DFT results

Task: estimate the PBEsol + Boltzmann transport with electron-phonon scattering result for rock-salt YS (Fm-3m) (remark: the same calculation in r2SCAN missed its lab check).
Answer: electron-phonon resistivity ρe-ph at T = 295 K 18.4 μΩ·cm and EMFP at 295 K (ρλ product / phonon-limited resistivity) 5.28 nm

Task: estimate the GGA-PBEsol result for antisite vanadium on the aluminum sublattice in VAl3 (No. 139) (the 4d Al site, D022 structure) (remark: it's magnetic in only some functionals).
Answer: V defect site moment along the supercell's total magnetic moment 0.00 μB

Task: estimate the rev-vdW-DF2//r2SCAN+rVV10 result for the reaction [C2H3O2]* + Ru(tmm)(CO)3 → [C2H3O2]Ru(tmm)(CO)2* + CO (Ru(tmm)(CO)3 = tricarbonyl(trimethylenemethane)ruthenium) at a full inhibitor layer of acetic acid (bound by AcOH → C2H3O2* + ½ H2; 5.6 per nm²), less one molecule per cell, on clean (100) surface of TiN (1.78 nm² cell) (remark: not checked against measurements; from a constrained structure, not a true saddle; other bonds change too; the true top may be higher).
Answer: transition-state energy referenced to the reactants at infinite separation 1.27 eV and activation barrier from the adsorbed state 2.05 eV

Q: What does r2SCAN with semicore states give for an O atom (bonded to 2 In and 1 Ga at 1.86 to 2.10 Å) in amorphous 4:2:3 indium-gallium-zinc oxide (defect-free, quenched sample 3) (remark: such values missed their lab check; a learned potential made the glass)?
A: The electric quadrupole coupling constant C_Q of the O-17 nucleus is 6.32 MHz.

Q: What does r2SCAN+rVV10//rev-vdW-DF2 give for the elementary step hfac* + HCOOH* → H(hfac)* + HCOO* over Ir(111) (Hhfac: hexafluoroacetylacetone (enol), hfac: hexafluoroacetylacetonate) (remark: not checked against measurements)?
A: The reaction energy relative to isolated adsorbed species, without coadsorbate interactions is -0.75 eV.

Q: What does r2SCAN+rVV10 give for a surface O atom (bonded to H and Si, and to Ta of the adsorbate; level with the adsorbate-free surface's top heavy atom) beside the adsorbed product of the step O-TaCl4* + BEt3 → O-TaEtCl3* + BEt2Cl (earlier: TaCl5 binds at O-H and loses Cl as HCl) on (101) surface of α-cristobalite SiO2 with a single-silanol density of 4.9 nm⁻² (coverage 0.61 per nm²) (remark: the product may have lower forms)?
A: The r(O-H) is 0.96 Å, the r(O-Si) is 1.66 Å and the substrate–adsorbate bond distance d(O–Ta) is 2.58 Å.

Q: What does r2SCAN+rVV10 give for lutetium and niobium co-doped tetragonal-phase ZrO2 (P42/nmc), at 12.5% and 12.5% of cation sites, respectively (stress-free, one quasi-random Zr24Lu4Nb4O64 cell)?
A: The Q_Bader(Lu), mean is 2.24 e, the Q_Bader(Zr), mean is 2.70 e, the Q_Bader(Nb), mean is 2.83 e and the Q_Bader(O), mean is -1.33 e.

Task: estimate the BEEF-vdW on rescaled rev-vdW-DF2 geometries result for Co/Si-terminated CoSi(100) with one Co atom 0.9 Å below the surface replaced by Ni (remark: the same calculation in rev-vdW-DF2 missed its lab check on pure metals; the clean slab may be magnetic).
Answer: substitution energy (Ni taken from ferromagnetic solid Ni, Co returned to ferromagnetic solid Co) 0.00 eV

Task: estimate the GGA-PBEsol result for polar orthorhombic (Pca21) ZrO2 with Ca on 3.12% of the cation sites and Ta on 6.25% of the cation sites (stress-free, one quasi-random Zr29Ta2CaO64 cell, uniform polarization reversal with oxygen crossing the cation planes, through Pbcm) (remark: not checked against measurements).
Answer: polarisation switching barrier 133.5 meV per formula unit, energy of the switched state relative to the initial state, with the dopant sites unchanged 0.2 meV per formula unit and switched charge density along c divided by two (Ps) 66.3 μC/cm2

Q: What does RPBE ΔSCF on r2SCAN+rVV10 geometries give for a Cl atom (bonded to 3 Ru of the surface) of the adsorbed product of the step MoO2Cl2 → MoO2Cl* + Cl* on bare Ru(0001) slab (coverage 0.99 per nm²) (remark: not checked against measurements; the product may have lower forms)?
A: The chemical shift of the chlorine 2p3/2 binding energy relative to chlorine bonded to molybdenum in MoO2Cl2 vapour, corrected by adding the work function of the adsorbate-free surface is -2.70 eV.

Task: estimate the r²SCAN result for Pca2₁ HfO2 with 6.25% C on the cation sites (stress-free, one quasi-random Hf30C2O64 cell, uniform polarization reversal with oxygen crossing the cation planes, through Pbcm) (remark: the same calculation in r2SCAN+rVV10 missed its lab check; real films switch at far lower fields).
Answer: Ec (intrinsic, max. path slope, forward) 34.2 MV/cm and intrinsic coercive field from the maximum slope of the switching path, backward 31.4 MV/cm

Task: estimate the HSE06-D3//r2SCAN+rVV10 result for AlMe2Cl adsorbed on bare Cu2O(111) (coverage 0.81 per nm², intact) (remark: not checked against measurements; the surface is metastable, as it has a lower form; at best metastable, as a reacted form is lower in r2SCAN+rVV10).
Answer: E_ads (vs. ½ [AlMe2Cl]2) -2.55 eV

Q: What does r2SCAN+rVV10 give for a 3-atom Au cluster on Ta(110) (lowest form found, unreacted with the surface) (remark: this method missed its lab check)?
A: The energy gain per atom on clustering of isolated adatoms (positive if clustering is favourable) is -0.03 eV, the binding energy of one atom to the rest of the adsorbed cluster, relative to an isolated adatom (positive if bound) is -0.02 eV, the formation energy per atom relative to the bulk metal is -0.91 eV and the binding energy per atom relative to free atoms (positive = bound) is 4.73 eV.

Q: What does LAK on r2SCAN geometries give for a Ga atom (bonded to 5 O; 3.55 Å from the defect) at interstitial H (charge -1; as a hydroxyl; nearest metals Zn at 2.3 Å, Zn at 2.6 Å, Zn at 2.6 Å, In at 2.7 Å and Zn at 2.9 Å) in amorphous InGaZnO4 (cooled at 3 K/ps) (remark: such values missed their lab check; a learned potential made the glass; metals trap two of the electrons, and in HSE06 such forms are almost never as stable as charge +1; includes a lasting rearrangement of the glass)?
A: The C_Q(⁷¹Ga) is -12.7 MHz.

Task: estimate the RPBE-D3//r2SCAN+rVV10 result for SiHMe3 adsorbed on a free monolayer of h-BN (coverage 0.74 per nm², intact) (remark: not checked against measurements).
Answer: adsorption energy (negative if bound) -0.34 eV

Task: estimate the GGA-PBEsol result for the tetragonal (P42/nmc) phase of Hf0.5Zr0.5O2 doped with Sb on 12.5% of cation sites, with 3.12% of the O sites vacant for charge compensation (stress-free, one quasi-random Hf14Zr14Sb4O62 cell) (remark: not checked against measurements; the tetragonal cell is distorted, and is tetragonal only on average).
Answer: smallest pseudocubic lattice constant 5.077 Å, intermediate axis length of the pseudocubic unit cell 5.109 Å and pseudocubic long-axis length 5.219 Å

Task: estimate the r2SCAN ΔSCF on HSE06 geometries result for an As atom (bonded to 2 Ga at 2.48 Å and 2 In at 2.62 to 2.63 Å; 7.9 Å into the In0.5Ga0.5As from the interface) in a stack of cation-terminated In0.5Ga0.5As(001) capped with Al2O3 (remark: atoms' shifts narrowly missed their lab check; one small model of the interface; the alloy is an ordered stand-in).
Answer: As 3d CLS vs. mean BE inside In0.5Ga0.5As 0.01 eV

Q: What does HSE06 on r2SCAN geometries give for an O atom (bonded to 2 In, 1 Ga and 1 Zn; to 3 In and 1 Ga without the defect; 2.55 Å from the defect) at interstitial H (charge -1; as H on metal; nearest metals Zn at 1.6 Å, Zn at 1.7 Å, In at 2.6 Å, Ga at 2.9 Å and Zn at 3.2 Å) in amorphous 2:1:1 indium-gallium-zinc oxide (remark: such values missed their lab check; a learned potential made the glass; usually not the lowest form at this charge; includes a lasting rearrangement of the glass; the sign means little, as η is near 1)?
A: The electric quadrupole coupling constant C_Q of the O-17 nucleus is 1.87 MHz.

Task: estimate the scalar-relativistic r2SCAN result for the germanium–cadmium neutral-atom pair in isolation (lowest electronic state found) (remark: the basis may hold a barely bound electron too tightly).
Answer: E_HOMO at R = 0.35 Å -0.60 eV

Task: estimate the ωB97M-V//r2SCAN+rVV10 with a CCSD(T) cluster correction result for the reaction SiH4(g) + Cl* → SiH3* + HCl(g) (exchange with a surface group; the two bonds swap partners) at a surface Si atom on (110) face of silicon capped with chlorine atoms (1.25 nm² cell) (remark: not checked against measurements; includes the strain of a crowded layer).
Answer: E_ads before reaction (negative = bound) -0.18 eV, energy of reaction between isolated reactants and isolated products 0.55 eV, reaction energy to the adsorbed product state, referenced to the separated reactants, before desorption 0.36 eV and desorption energy of the volatile product 0.19 eV

Q: What does transition-state theory on rev-vdW-DF2//r2SCAN+rVV10 give for the reaction [C6H5S]* + MoO2Cl2 → Cl* + [C6H5S]MoO2Cl at a full inhibitor layer of benzenethiol (bound by PhSH + NH2* → C6H5S* + NH3; 3.4 per nm²) on amorphous Si3N4 with 4.3 NH2 and 4.3 NH per 100 Å² of surface (1.16 nm² cell, gas at 10 Pa) (remark: not checked against measurements; its edge-sharing tetrahedra may be unusually reactive; one patch of a glass that a learned potential made; the slab has a lower form; with estimated vibrations)?
A: The log10 k_fwd (k_fwd in s⁻¹, adsorbed reactant) at 400 °C is 0.8.

Task: estimate the scalar-relativistic r2SCAN result for an isolated pair of neutral Ge and Br atoms (lowest electronic state found, positive if the Br end is positive).
Answer: dipole moment at R = 0.6 Å 1.38 D, dipole moment at R = 0.7 Å 1.95 D, dipole moment at R = 0.8 Å 2.21 D, dipole moment at R = 0.9 Å 2.48 D, dipole moment at R = 1 Å 2.67 D and dipole moment at R = 1.1 Å 2.81 D

Q: What does HSE give for a magnesium substitutional on zirconium (MgZr) in m-ZrO2 (charge -1, spin 1/2, about C1 symmetry, nucleus: O with 2 Zr at 1.99 to 2.02 Å and 1 Mg at 2.14 Å, 2.76 Å from the atom with the most spin) (remark: this charge is never the stable one)?
A: The ¹⁷O principal hyperfine coupling constant (smallest in magnitude) is 0.50 MHz, the ¹⁷O principal hyperfine coupling constant (middle by magnitude) is 0.59 MHz, the largest-magnitude principal value of the ¹⁷O hyperfine tensor is -11.6 MHz and the core spin-polarisation contribution to A_iso(¹⁷O) is 3.16 MHz.

Q: What does r2SCAN+rVV10 give for the reaction MoO2Cl2 → MoO2Cl* + Cl* (dissociative adsorption) on bare GaAs(110) (1.35 nm² cell)?
A: The zero-point vibrational energy (ZPVE) correction to the barrier height, measured from the adsorbed state is 0.00 eV, the ΔZPE of the transition state relative to the separated reactants is 0.01 eV, the ZPE correction to the adsorption energy of the unreacted adsorbed state is 0.01 eV and the ΔE_ZPE of the product state, referenced to the separated reactants is 0.01 eV.

Q: What does PBE0-D3(BJ)//ωB97X-D3(BJ) give for the gas-phase dissociation InH2(OH) → InH(OH) + H (remark: not checked against measurements)?
A: The dissociation energy at 0 K is 2.80 eV.

Task: estimate the r²SCAN result for C at the Cu(111)/TiN(111) coincidence interface with N-terminated TiN (one solute atom per 0.66 nm², matched at 4:3 surface cells, rotated by 30°, TiN strained by -2.4% and -2.4%) (remark: not checked against measurements; an idealized interface, with no sites tried inside the TiN).
Answer: free-surface segregation energy from an interstitial site in bulk Cu (negative if bound), solute on the Cu fracture surface -0.27 eV

Q: What does transition-state theory on rev-vdW-DF2 on r2SCAN+rVV10 geometries give for one F atom on free-standing monolayer h-BN with a four-atom hole (one N and its three neighbours) whose 6 rim atoms are replaced by O (remark: not checked against measurements; rough, by a factor of ten or more; no tunnelling)?
A: The lg(k_cross/s⁻¹) for the barrier through the sheet (from the landing site, 25 °C) is -19.8 and the lg(k_cross/s⁻¹) for the barrier through the sheet (from the landing site, 400 °C) is -1.2.

Task: estimate the ωB97M-V/SMD//B3LYP-D4 with 12 explicit outer waters plus a DLPNO-CCSD(T) correction found without them result for the formation of the [Cu(OH)2]⁻ anion by H⁺ release from aqueous [Cu(OH)(H2O)] (remark: the same calculation in ωB97M-V/SMD missed its lab check; the method's mean absolute error on like measurements is 1.9 log units).
Answer: pK_a at 25 °C 10.5

Q: What does ωB97X-D3(BJ) give for the TS of the oxidative addition Ru(CO)3(g) + N2H4(g) → Ru(NH2)2(CO)3(g) (singlet path) (remark: spin-contaminated)?
A: The N···N distance (breaking bond) is 1.89 Å, the Mayer bond order of the scissile N–N bond is 0.57, the Ru-N distance (shorter forming bond) is 2.03 Å, the Ru-N Mayer bond order (shorter forming bond) is 0.56, the Ru-N distance (longer forming bond) is 2.19 Å and the Ru-N Mayer bond order (longer forming bond) is 0.51.

Q: What does HSE give for P21/c ZrO2 co-doped with 3.12% Al on the cation sublattice and 1.56% F on the anion sublattice (stress-free, one quasi-random Zr31AlO63F cell) (remark: not checked against measurements)?
A: The ⟨ε∞⟩ is 4.45.

Q: What does r2SCAN+rVV10 give for wz-GaN with a cation-site Sc concentration of 25% ((0001) film at +1% biaxial strain, one quasi-random Ga36Sc12N48 cell, single domain) (remark: not checked against measurements)?
A: The elastic stiffness constant C11 is 291 GPa, the elastic stiffness constant C12 is 133 GPa, the elastic stiffness constant C13 is 117 GPa, the elastic stiffness constant C33 is 248 GPa and the elastic stiffness constant C44 is 85 GPa.

Task: estimate the ωB97M-V/SMD//B3LYP-D4 result for the aqueous cleavage of the Si-Si bond of Si(OH)3-SiH3 (a cluster model of silicon) by HF2⁻ (4 further explicit waters, etchant at 1 mol/L, an alternative to the lowest path found, associative path) (remark: this method missed its lab check).
Answer: free energy of activation ΔG_act (25 °C, max. rise from reactants or any prior minimum) 53.8 kJ mol⁻¹